First-principles data

ScTaO4 in I41/a; DFT-PBEsol (remark: doubtful: the cell is unstable against strain in DFT); elastic constant C11 336.9 GPa; elastic constant C12 158.7 GPa; elastic constant C13 65.00 GPa; elastic constant C33 256.6 GPa; elastic constant C44 8.86 GPa
monoclinic AlCdCuS3 in No. 8, neutral missing Al atom, 36-atom cell, from the pure elements; GAM (remark: doubtful: it includes the strain energy of another functional's geometry); defect formation energy 3.1 eV
orthorhombic Pt2GeBi (010) in No. 57, 10.9 Å film; DFT (r2SCAN); mean distance to the nearest neighbour 2.587 Å; distance between the film's outermost nuclei 9.405 Å; shortest distance between two atoms 2.487 Å
zircon-type LuVO4 in I41/amd, Pd substituting for V, 1 in 6; r2SCAN+rVV10; substitution energy 11.2 eV
rhombohedral In8P3As4Sb in No. 160, neutral missing P atom (site 1 of 3), 48-atom cell; DFT-PBEsol (remark: doubtful: this method may have relaxed the cell to another structure than the given one); net spin moment of the cell 0.374 μB; largest spin moment on one atom 0.028 μB
Ti2TaNbC4 in P4mm, (110) surface, 8.8 Å film; DFT-PBEsol; density of states within about 0.2 eV of the Fermi level 0.213 states/eV per atom
cubic CrMoV2 (110) in No. 225, 12.6 Å film; r2SCAN+rVV10; calculated band gap 0.0 eV
orthorhombic ordered InTe0.5S0.5 (110) in No. 31, 6.3 Å film; DFT-PBEsol; mean distance to the nearest neighbour 2.610 Å; distance between the film's outermost nuclei 3.714 Å; shortest distance between two atoms 2.530 Å